| compound | system | functional | remark | result |
|---|---|---|---|---|
| In vacancy near the interface of Al2O3 on In-terminated InP(001) | 0.2 Å into the InP from interface 1, the upper cation-terminated (001) face of InP against Al2O3, at a site bonded to 3 O + 2 P | TASK | one site in one model; the defect moves or rebonds away from this site; includes a wider rearrangement of the stack; not converged with the cell's size; the same calculation in HSE06 missed its lab check | +1/-3 CTL relative to the InP VBM 1.02 eV |
| V_P near the HfO2/InP(001) interface with In termination | 2.0 Å into the InP from interface 2, the lower cation-terminated (001) face of InP against HfO2, at a site bonded to 4 In | TASK | one site in one model; a metastable level in HSE06; the defect moves or rebonds away from this site; not converged with the cell's size; the same calculation in HSE06 missed its lab check | -2/-3 CTL relative to the InP VBM 1.54 eV |